compound & symmetry & system & theory & remark & result \\
\hline
H at an interstitial site in amorphous InGaZnO4 formed by cooling at 270 K/ps & - & simulation cell of 168 atoms, sample ID 7 & HSE06 (relaxed in HSE06) & a learned potential made the glass; not checked against measurements; the RPA puts such levels lower in energy & (+1/-1) transition level below the conduction band minimum (most stable site for each charge state, hydride only for charge -1) -0.84 eV; (+1/-1) charge transition level below the conduction band minimum, between the most stable site of each charge state -0.68 eV \\
non-crystalline In–Ga–Zn oxide with [In]:[Ga]:[Zn] = 3:1:1 & - & O atom (neighbours Ga at 1.91 Å (which has 5 O), Ga at 2.08 Å (5 O), In at 2.18 Å (6 O), In at 2.19 Å (6 O)), pristine, quenched model 1, 1 eV broadening, energies calibrated against the measured ZnO peak & LAK with a full core hole on r²SCAN geometries & such values missed their lab check; a learned potential made the glass & O K-edge absorption onset at a cross section of 0.25 Mb 532.59 eV; center of mass of the O K-edge XAS spectrum between 528 and 548 eV 538.49 eV; position of the 1st of 2 absorption peaks at the O K edge 534.5 eV; absorption peak position E_peak at the O K edge (peak 2 of 2) 539.0 eV \\
a-In2O3 & - & O atom (bonded to 3 In; 2.46 Å from the defect) at interstitial H (charge +1; as a hydroxyl; nearest metals In at 2.6 Å, In at 2.6 Å, In at 2.7 Å, In at 3.1 Å and In at 3.3 Å) & LAK on r²SCAN geometries & such values missed their lab check; a learned potential made the glass & ¹⁷O NMR quadrupolar coupling parameter C_Q 4.27 MHz \\
beta-Ga2O3 & - & Nb on the Ga site (Nb_Ga), lowest-energy configuration for each charge state & hybrid DFT (HSE06) & the supercell may bias an open shell's anisotropy; not checked against measurements & (+2/+1) charge transition level above the VBM at -1.5% hydrostatic volume change 3.063 eV; (+2/+1) charge transition level above the VBM at +1.5% hydrostatic volume change 3.055 eV; Fermi level above E_V at which the stable charge state changes between +2 and +1, with -2% biaxial strain in the (001) plane 3.122 eV; Fermi level above E_V at which the stable charge state changes between +2 and +1, with +2% biaxial strain in the (001) plane 2.894 eV; (+2/+1) charge transition level above the VBM at -1% strain under uniaxial stress along [100] 3.067 eV; (+2/+1) charge transition level above the VBM at +1% strain under uniaxial stress along [100] 3.048 eV \\
H3O⁺-assisted Si–N scission of Si(OSiH3)(NH2)2-NHSiH3 (SiON cluster model) by HF in water & - & associative mechanism, 3 additional explicit waters, preformed etchant complex at 1 mol/L & PBE0-D3(BJ)/SMD//B3LYP-D4 & this method missed its lab check; in ωB97M-V/SMD it lies below a neighboring minimum, so is no barrier from that side & relative Gibbs energy of TS2 (2 H transfers, 25 °C, separated reactants = 0) -56.6 kJ/mol; Gibbs free energy of the fourth transition state (H transfer) relative to the separated reactants at 25 °C -74.5 kJ/mol \\
ZrO2:(Ba,Ta) in the polar Pca2₁ phase, on 3.12% and 6.25% of cation sites respectively & - & relaxed lattice parameters and positions (zero stress), one Zr29Ta2BaO64 SQS, no configurational averaging & hybrid DFT (HSE06) & - & mean static dielectric constant at fixed strain 26.7; static dielectric tensor component ε_11 at fixed strain, with 1 along the long axis a 22.4; b-axis static k value at fixed strain 29.7; ε_33^S (static, polar axis c) 28.0 \\
Nb & Im-3m & Ti substitutional (Ti_Nb) & RPBE on r²SCAN geometries & not checked against measurements & solution energy of Ti relative to bulk Ti 0.09 eV \\
aqueous cleavage of the Si-C bond of Si(OH)3-C≡CH (a cluster model of a low-k film, as made or after a plasma) by HF & - & with 3 extra explicit water molecules and 1 M etchant, via an associative route & r²SCAN-D4/SMD//B3LYP-D4 & this method missed its lab check & Gibbs free energy of association of the separated reactants into the reactant complex at 25 °C 11.0 kJ/mol; ΔG(separated reactants → TS1) for Si-F formation with 2 H transfers at 25 °C 48.2 kJ/mol; Gibbs energy of the addition intermediate at 25 °C measured from the isolated reactants 26.4 kJ/mol; G_rel of TS2 (Si–C scission + 2 H transfers, 25 °C, zero at isolated reactants) 75.2 kJ/mol; G(product complex) − G(separated reactants) at 25 °C -66.2 kJ/mol \\
short-circuited Ta(110)/wurtzite AlN(0001)/Ta(110) capacitor & - & monodomain ferroelectric 8 cation layers thick, bcc Ta strained to be commensurate with it, sharp interfaces & r²SCAN+rVV10 & not checked against measurements & ratio of the out-of-plane polarization in the middle of the film to that of the bulk 101 % \\
α-Al2O3 & R-3c & P on the Al site (P_Al), uncharged defects at 1E20/cm3, mean over crystal directions & PBEsol (partly with r²SCAN force constants) + T-matrix and Boltzmann transport & the same calculation in r2SCAN missed its lab check & phonon heat conductivity at a temperature of 200 K 48.3 W/(m K); phonon heat conductivity at a temperature of 400 K 21.2 W/(m K); phonon heat conductivity at a temperature of 600 K 14.3 W/(m K) \\
loss of one H atom from adsorbed H2O to the surface, forming OH* and H*, on Al-terminated CuAl2(001) (θ phase) & - & - & RPBE//rev-vdW-DF2 & - & activation energy (E_a) relative to the adsorbed reactant state 0.38 eV; apparent activation barrier, referenced to the gas-phase reactant 0.09 eV \\
H_i close to the Ge(001)–GeO2 boundary & - & d = 0.8 Å from interface 1 into a-GeO2, bonding: 1 O (q = +1), 1 O (q = -1) & hybrid DFT (HSE06) & one site in one model; a metastable level; includes a wider rearrangement of the stack; the H stays a proton, with its electrons on the stack's own atoms; this method missed its lab check; includes rebonding & defect level for the vertical transition from charge -1 to 0, measured from the germanium valence band edge -0.07 eV; relaxation energy after the vertical transition from charge -1 to 0 0.45 eV; ΔQ between the relaxed geometries of charge states 0 and -1 7.3 amu^½ Å \\
non-crystalline In–Ga–Zn oxide with [In]:[Ga]:[Zn] = 10:1:1 & - & O atom (bonded to 3 In; 3.04 Å from the defect) at an O vacancy holding two H (charge +2; as one H on metal and a hydroxyl; the missing O was bonded to 3 In and 1 Zn; nearest metals In at 1.9 Å, In at 2.3 Å, Zn at 2.6 Å, In at 2.8 Å and In at 3.4 Å) & DFT (r2SCAN) & not checked against measurements; a learned potential made the glass; without the cell's charged background, about 0.2 eV higher per unit of positive charge; with the core hole its sign may differ & initial-state ΔBE(O 1s) vs. the O mean in the defect-free film 0.22 eV; defect-induced initial-state shift in the O 1s binding energy of the same atom 0.22 eV \\
beta-Si3N4 & - & N vacancy (V_N), lowest-energy configuration for each charge state & DD-r²SCAN & not checked against measurements & relaxation volume (charge state +1, electron reservoir at the VBM) -2.7 Å3; relaxation volume of the defect with charge +1, electron chemical potential at the CBM -0.5 Å3; dΔE_f/dε for (001) in-plane biaxial strain (positive in tension), q = +1, ε_F = 0 at the VBM 85 meV/%; strain sensitivity of the charged-state formation energy at the VBM, q = +1, uniaxial tensile stress along [100], signed per unit tensile strain 24 meV/% \\
the gas-phase dissociative ionization e⁻ + GeCl3(Me-amd) → GeCl3⁺ + Me-amd + 2 e⁻ & - & Me-amd: N,N'-dimethylacetamidinato & ωB97M-V//ωB97X-D3(BJ) & not checked against measurements & thermodynamic threshold energy at 0 K 11.79 eV \\
a vacancy of S beside a vacancy of S in the same plane in free-standing monolayer SnS (puckered) & - & - & dielectric-dependent range-separated hybrid r²SCAN & the same atoms are lower as another defect; such values missed their lab check & (0/−) level relative to the valence band maximum 2.04 eV; (0/−) level's depth below the conduction band minimum 1.05 eV; defect level ε(0/-1) with respect to the vacuum level -3.63 eV \\